LAK on r2SCAN geometries gives ZnO (P63mc) with Ge on 2.78% of the Zn sites (1.2×10²¹ cm⁻³) (periodic array of neutral dopants, at the undoped r2SCAN lattice, no spin-orbit coupling) (remark: not checked against measurements; the Fermi level is uncertain) a Fermi level above the conduction band edge of 1.641 eV.